First-principles data

Q: What does r2SCAN shifted to the HSE06 gap with spin–orbit coupling give for Ba2SrBi6Ta6O27 (space group Immm)?
A: The absorption threshold for vertical transitions at α = 1 μm⁻¹ is 3.69 eV, the calculated absorption onset relative to the band gap is 0.53 eV, the absorption threshold for vertical transitions at α = 10 μm⁻¹ is 4.36 eV, the optical absorption coefficient for vertical transitions at a wavelength of 589 nm is 0.00 per μm and the η_max of an ideal 0.5 μm thick solar cell (direct transitions only) is 0.6 %.

Task: estimate the r2SCAN+rVV10 result for Ag4SeS (space group I41md).
Answer: E(VB) − E(VB−1) 0.00 eV

Task: estimate the r2SCAN+rVV10 result for NaY(IO3)4 (space group Cc).
Answer: m_e* along b 2.0 m_0, electron effective mass m_e* at 2° from c 6.3 m_0 and m_e* (2° from a*) 19 m_0

Q: What does r2SCAN give for HfZrRh2 (space group Cmcm)?
A: The stiffness coefficient c11 is 242 GPa, the stiffness coefficient c12 is 128 GPa, the stiffness coefficient c13 is 166 GPa, the stiffness coefficient c22 is 254 GPa, the stiffness coefficient c23 is 150 GPa and the stiffness coefficient c33 is 253 GPa.

Task: estimate the r2SCAN result for dicopper trioxide (space group Cmmm).
Answer: magnetic moment per atom 0.28 μB/atom

Task: estimate the r2SCAN result for Eu3Cu2Zn2P4 (space group P-3m1).
Answer: electric field gradient V_zz at Cu 9.21 ×10²¹ V/m², copper electric field gradient (EFG) asymmetry parameter 0.00, unsigned quadrupole coupling constant (QCC) of Cu 49.0 MHz, highest ν_NQR(Cu) 24.5 MHz, electric field gradient V_zz at Zn 1.21 ×10²¹ V/m² and zinc electric field gradient (EFG) asymmetry parameter 0.00

Task: estimate the r2SCAN+rVV10 result for EuLuAuTe3 (space group P21/m).
Answer: net magnetization 0.47 T and spin polarization of the density of states at the Fermi level 84 %

Task: estimate the r2SCAN result for TiTaC (space group C2/m).
Answer: colour parameter L* 73, CIELAB a* 1, CIELAB b* (+ yellow, − blue) 1 and CIELAB chroma C* 2

Q: What does r2SCAN give for ScPt3In2 (space group Cmmm)?
A: The average QTAIM charge of Sc is 1.69 e, the average QTAIM charge of Pt is -1.08 e and the average QTAIM charge of In is 0.77 e.

Task: estimate the r2SCAN result for PuPt2GeH (space group Cmcm).
Answer: formation enthalpy -0.74 eV atom⁻¹

Task: estimate the HSE06 result for Ba2YSb2 (space group Ibam).
Answer: calculated E_gap 0.00 eV

Task: estimate the r2SCAN+rVV10 result for Sr2SeBr2 (space group R-3m).
Answer: electric field gradient V_zz at Br -1.89 ×10²¹ V/m², bromine electric field gradient (EFG) asymmetry parameter 0.00, unsigned quadrupole coupling constant (QCC) of Br 14.1 MHz and highest ν_NQR(Br) 7.06 MHz

Q: What does r2SCAN+U shifted to the HSE06 gap give for Mg2TaMoO6 (space group R3)?
A: The refractive index in the long-wavelength limit is 2.13, the ion-clamped dielectric constant is 4.56, the n(589 nm) is 2.22, the double refraction at long wavelengths is 0.006, the birefringence value (Δn) at λ = 589 nm is 0.010 and the ν_d is 15.

Q: What does r2SCAN+rVV10 give for Cs2AgAmCl6 (space group Fm-3m)?
A: The calculated E_g (direct) is 0.46 eV and the calculated electronic band gap E_g with SOC included is 0.37 eV.

Q: What does r2SCAN shifted to the HSE06 gap give for K3NaHf2O6 (space group C2/m)?
A: The index of refraction at 589 nm for light polarized perpendicular to the ab-plane is 1.81, the n (E ∥ b, λ = 589 nm) is 1.85 and the n (E ∥ a, λ = 589 nm) is 1.85.

Q: What does r2SCAN give for Co3Ni (space group P-6m2)?
A: The average Bader volume of Co is 10.6 Å3 and the average Bader volume of Ni is 10.8 Å3.

Q: What does r2SCAN with spin–orbit coupling give for C12H24N2O2 (space group P21/c)?
A: The energy separation of the spin-split valence bands is 0.00 meV, the VB spin-splitting coefficient α is 0.00 eV Å, the conduction-band spin splitting Δ_c is 0.00 meV and the spin-splitting strength α in the conduction band is 0.00 eV Å.

Task: estimate the r2SCAN result for the 193Ir Mössbauer spectrum of Mg2Ir5GaSi2 (space group P4/mbm).
Answer: mean isomer shift δ with respect to metallic iridium -0.52 mm/s

Task: estimate the r2SCAN result for Mg3In4Sn (space group C2/m).
Answer: minimum Mg–Sn interatomic distance 2.92 Å, minimum Mg–In interatomic distance 3.00 Å and In–In nearest-neighbor distance 3.02 Å

Q: What does r2SCAN give for KHf4CN4 (space group R-3m)?
A: The volume-normalised absorption cross-section of a small spherical particle in water over 400–700 nm is 12 μm²/μm³ and the volume-normalised absorption cross-section of a small spherical particle in water over 700–1350 nm is 13 μm²/μm³.

Task: estimate the HSE06 result for TiTeS (space group P21/m).
Answer: calculated E_gap 0.00 eV

Task: estimate the r2SCAN result for NbMo3 (space group P4/mmm).
Answer: optical dielectric constant (real part, 633 nm) -2.6 and Im(ε) at 633 nm 29

Q: What does r2SCAN give for ZrTa5Nb6 (space group Immm)?
A: The electric field gradient V_zz at Zr is -1.17 ×10²¹ V/m², the zirconium electric field gradient (EFG) asymmetry parameter is 0.81, the unsigned quadrupole coupling constant (QCC) of Zr is 4.98 MHz and the highest ν_NQR(Zr) is 1.36 MHz.

Task: estimate the r2SCAN+U result for MnWO3 (space group R-3).
Answer: stiffness coefficient c15 -5.4 GPa

Task: estimate the r2SCAN result for LuV6Sn6 (space group P6/mmm).
Answer: K_0 130 GPa

Q: What does r2SCAN give for Sc3Ru2PdIn3 (space group P-62m)?
A: The average interband dielectric loss factor ε″ over the 800–2500 nm band is 43.

Q: What does r2SCAN give for tantalum diboride (space group I41/amd)?
A: The average Bader volume of Ta is 11.1 Å3 and the average Bader volume of B is 8.1 Å3.

Q: What does r2SCAN give for Zr5RhSb3 (space group P63/mcm)?
A: The R(450 nm) is 45 %, the R(550 nm) is 51 %, the R(633 nm) is 53 % and the R(650 nm) is 52 %.

Q: What does r2SCAN give for VWCo6 (space group P-6m2)?
A: The stiffness coefficient c11 is 472 GPa, the stiffness coefficient c12 is 183 GPa, the stiffness coefficient c13 is 129 GPa, the stiffness coefficient c33 is 498 GPa and the stiffness coefficient c44 is 121 GPa.

Task: estimate the HSE06 result for RbLuMgSe3 (space group Cmcm).
Answer: calculated E_gap 3.35 eV

Task: estimate the r2SCAN result for SrPt3Si2 (space group P63/mmc).
Answer: optical dielectric constant (real part, 633 nm) -0.82 and Im(ε) at 633 nm 8.5

Q: What does r2SCAN give for Ni5SnSb (space group P4/mmm)?
A: The electric field gradient V_zz at Sn is -3.70 ×10²¹ V/m², the tin electric field gradient (EFG) asymmetry parameter is 0.00, the electric field gradient V_zz at Sb is -3.83 ×10²¹ V/m², the antimony electric field gradient (EFG) asymmetry parameter is 0.00, the unsigned quadrupole coupling constant (QCC) of Sb is 50.2 MHz and the highest ν_NQR(Sb) is 15.1 MHz.